DFT results

Crystal & Case & Functional & Remark & Result \\
\hline
oxygen vacancy in amorphous In–Ga–Zn–O (In:Ga:Zn = 3:2:1) & S6 (174-atom structural model) & r²SCAN + transition-state theory & a learned potential made the glass; not checked against measurements; corrected for the glass's own relaxation & log10 of the defect's diffusivity in cm²/s (charge +2, at 100 °C) -18.4; log10 of the defect's diffusivity in cm²/s (charge +2, at 200 °C) -14.3; log10 of the defect's diffusivity in cm²/s (charge +2, at 300 °C) -11.7; log10 of the defect's diffusivity in cm²/s (charge +2, at 400 °C) -10.0 \\
H_i defect in amorphous In-Sn-Zn oxide, cation ratio In:Sn:Zn = 3:1:2 & S3 (145-atom structural model) & DD-PBE0 + transition-state theory with r²SCAN prefactors & a learned potential made the glass; the activation energy is too high, to judge by measurements on In-Ga-Zn oxides & log10 of the defect's diffusivity in cm²/s (charge +1, at 100 °C) -16.5; log10 of the defect's diffusivity in cm²/s (charge +1, at 200 °C) -13.2; log10 of the defect's diffusivity in cm²/s (charge +1, at 300 °C) -11.2; log10 of the defect's diffusivity in cm²/s (charge +1, at 400 °C) -9.7 \\
interstitial H in amorphous In-Ga-Zn oxide (In:Ga:Zn = 2:1:3) & 162-atom sample no. 6 & HISS + transition-state theory with r²SCAN prefactors & a learned potential made the glass; the activation energy is too high, to judge by measurements & log10 of the defect's diffusivity in cm²/s (charge +1, at 100 °C) -20.8 \\
oxygen vacancy, low-density amorphous InGaZnO$_{4}$, 4.75 g/cc & S8 (168-atom structural model) & HSE06 + transition-state theory with r²SCAN prefactors & a learned potential made the glass; not checked against measurements; corrected for the glass's own relaxation; a lower path may be missing & log10 of the defect's diffusivity in cm²/s (charge +2, at 100 °C) -20.9; log10 of the defect's diffusivity in cm²/s (charge +2, at 200 °C) -17.0; log10 of the defect's diffusivity in cm²/s (charge +2, at 300 °C) -14.5; log10 of the defect's diffusivity in cm²/s (charge +2, at 400 °C) -12.7 \\
oxygen vacancy in amorphous In–Ga–Zn–O (In:Ga:Zn = 10:1:1) & S1 (177-atom structural model) & HISS + transition-state theory with r²SCAN prefactors & a learned potential made the glass; not checked against measurements; a lower path may be missing & log10 of the defect's diffusivity in cm²/s (charge +2, at 100 °C) -25.2; log10 of the defect's diffusivity in cm²/s (charge +2, at 200 °C) -20.5; log10 of the defect's diffusivity in cm²/s (charge +2, at 300 °C) -17.3; log10 of the defect's diffusivity in cm²/s (charge +2, at 400 °C) -14.8 \\
H_i defect in amorphous In-Ga-Sn oxide, cation ratio In:Ga:Sn = 4:1:1 & sample-averaged & HSE06 (relaxed in HSE06) + transition-state theory with r²SCAN prefactors & a learned potential made the glass; the activation energy is too high, to judge by measurements on In-Ga-Zn oxides & log10 of the defect's diffusivity in cm²/s (at 100 °C, Fermi level at the conduction band minimum, with trapping at charge -1) -19.5; log10 of the defect's diffusivity in cm²/s (at 200 °C, Fermi level at the conduction band minimum, with trapping at charge -1) -15.7; log10 of the defect's diffusivity in cm²/s (at 300 °C, Fermi level at the conduction band minimum, with trapping at charge -1) -13.1; log10 of the defect's diffusivity in cm²/s (at 400 °C, Fermi level at the conduction band minimum, with trapping at charge -1) -11.4 \\
V_O in amorphous In-Zn-O (In:Zn = 1:3 at. ratio) & S1 (153-atom structural model) & DD-PBE0 + transition-state theory with r²SCAN prefactors & a learned potential made the glass; not checked against measurements; corrected for the glass's own relaxation & log10 of the defect's diffusivity in cm²/s (charge +2, at 100 °C) -21.0; log10 of the defect's diffusivity in cm²/s (charge +2, at 200 °C) -16.7; log10 of the defect's diffusivity in cm²/s (charge +2, at 300 °C) -14.0; log10 of the defect's diffusivity in cm²/s (charge +2, at 400 °C) -12.2 \\
H_i defect in amorphous In-W oxide, cation ratio In:W = 5:1 & S5 (165-atom structural model) & DD-PBE0 + transition-state theory with r²SCAN prefactors & a learned potential made the glass; the activation energy is too high, to judge by measurements on In-Ga-Zn oxides & log10 of the defect's diffusivity in cm²/s (at 100 °C, Fermi level at the conduction band minimum, with trapping at charge -1) -17.5; log10 of the defect's diffusivity in cm²/s (at 200 °C, Fermi level at the conduction band minimum, with trapping at charge -1) -13.9; log10 of the defect's diffusivity in cm²/s (at 300 °C, Fermi level at the conduction band minimum, with trapping at charge -1) -11.5; log10 of the defect's diffusivity in cm²/s (at 400 °C, Fermi level at the conduction band minimum, with trapping at charge -1) -9.8 \\
H_i defect in amorphous In-Si oxide, cation ratio In:Si = 14:1 & sample-averaged & r²SCAN + transition-state theory & a learned potential made the glass; the activation energy is too high, to judge by measurements on In-Ga-Zn oxides & log10 of the defect's diffusivity in cm²/s (charge +1, at 100 °C) -18.1; log10 of the defect's diffusivity in cm²/s (charge +1, at 200 °C) -14.6; log10 of the defect's diffusivity in cm²/s (charge +1, at 300 °C) -12.4; log10 of the defect's diffusivity in cm²/s (charge +1, at 400 °C) -10.8 \\
H_i defect in amorphous Sn-Zn oxide, cation ratio Sn:Zn = 1:1 & S3 (155-atom structural model) & HSE06 + transition-state theory with r²SCAN prefactors & a learned potential made the glass; the activation energy is too high, to judge by measurements on In-Ga-Zn oxides & log10 of the defect's diffusivity in cm²/s (at 100 °C, Fermi level at the conduction band minimum, with trapping at charge -1) -16.0; log10 of the defect's diffusivity in cm²/s (at 200 °C, Fermi level at the conduction band minimum, with trapping at charge -1) -13.0; log10 of the defect's diffusivity in cm²/s (at 300 °C, Fermi level at the conduction band minimum, with trapping at charge -1) -11.2; log10 of the defect's diffusivity in cm²/s (at 400 °C, Fermi level at the conduction band minimum, with trapping at charge -1) -9.9 \\
interstitial H in amorphous In-Ga-Zn oxide (In:Ga:Zn = 5:1:6) & mean over samples & HISS + transition-state theory with r²SCAN prefactors & a learned potential made the glass; the activation energy is too high, to judge by measurements & log10 of the defect's diffusivity in cm²/s (at 100 °C, Fermi level at the conduction band minimum, with trapping at charge -1) -16.4; log10 of the defect's diffusivity in cm²/s (at 200 °C, Fermi level at the conduction band minimum, with trapping at charge -1) -13.1 \\
H_i defect in amorphous In-Ga-Mg oxide, cation ratio In:Ga:Mg = 1:1:1 & sample-averaged & HISS + transition-state theory with r²SCAN prefactors & a learned potential made the glass; the activation energy is too high, to judge by measurements on In-Ga-Zn oxides & log10 of the defect's diffusivity in cm²/s (charge +1, at 100 °C) -21.0; log10 of the defect's diffusivity in cm²/s (charge +1, at 200 °C) -16.7; log10 of the defect's diffusivity in cm²/s (charge +1, at 300 °C) -13.9; log10 of the defect's diffusivity in cm²/s (charge +1, at 400 °C) -12.0 \\
H interstitial in amorphous In-Ga-Sn-Zn-O with atomic ratio In:Ga:Sn:Zn = 2:1:1:2 & S3 (145-atom structural model) & r²SCAN + transition-state theory & a learned potential made the glass; the activation energy is too high, to judge by measurements on In-Ga-Zn oxides & log10 of the defect's diffusivity in cm²/s (charge +1, at 100 °C) -14.2; log10 of the defect's diffusivity in cm²/s (charge +1, at 200 °C) -11.6; log10 of the defect's diffusivity in cm²/s (charge +1, at 300 °C) -9.9; log10 of the defect's diffusivity in cm²/s (charge +1, at 400 °C) -8.7 \\
amorphous SnO$_{2}$ containing an H_i defect & S5 (156-atom structural model) & r²SCAN + transition-state theory & a learned potential made the glass; the activation energy is too high, to judge by measurements on In-Ga-Zn oxides & log10 of the defect's diffusivity in cm²/s (charge +1, at 100 °C) -14.9; log10 of the defect's diffusivity in cm²/s (charge +1, at 200 °C) -12.2; log10 of the defect's diffusivity in cm²/s (charge +1, at 300 °C) -10.4; log10 of the defect's diffusivity in cm²/s (charge +1, at 400 °C) -9.2 \\
H_i defect in amorphous Ga-Zn oxide, cation ratio Ga:Zn = 5:1 & S6 (174-atom structural model) & DD-PBE0 + transition-state theory with r²SCAN prefactors & a learned potential made the glass; the activation energy is too high, to judge by measurements & log10 of the defect's diffusivity in cm²/s (at 100 °C, Fermi level at the conduction band minimum, with trapping at charge -1) -30.1; log10 of the defect's diffusivity in cm²/s (at 200 °C, Fermi level at the conduction band minimum, with trapping at charge -1) -24.0; log10 of the defect's diffusivity in cm²/s (at 300 °C, Fermi level at the conduction band minimum, with trapping at charge -1) -19.9; log10 of the defect's diffusivity in cm²/s (at 400 °C, Fermi level at the conduction band minimum, with trapping at charge -1) -17.0 \\
H_i defect in amorphous In-Al-Zn oxide, cation ratio In:Al:Zn = 3:1:2 & S5 (154-atom structural model) & HSE06 + transition-state theory with r²SCAN prefactors & a learned potential made the glass; the activation energy is too high, to judge by measurements on In-Ga-Zn oxides & log10 of the defect's diffusivity in cm²/s (charge +1, at 100 °C) -17.5; log10 of the defect's diffusivity in cm²/s (charge +1, at 200 °C) -14.2; log10 of the defect's diffusivity in cm²/s (charge +1, at 300 °C) -12.1; log10 of the defect's diffusivity in cm²/s (charge +1, at 400 °C) -10.6 \\
interstitial H in amorphous In-Sn-Zn oxide (In:Sn:Zn = 4:1:1) & 150-atom sample no. 6 & HSE06 (relaxed in HSE06) + transition-state theory with r²SCAN prefactors & a learned potential made the glass; the activation energy is too high, to judge by measurements on In-Ga-Zn oxides & log10 of the defect's diffusivity in cm²/s (charge +1, at 100 °C) -19.8; log10 of the defect's diffusivity in cm²/s (charge +1, at 200 °C) -15.9; log10 of the defect's diffusivity in cm²/s (charge +1, at 300 °C) -13.3; log10 of the defect's diffusivity in cm²/s (charge +1, at 400 °C) -11.5 \\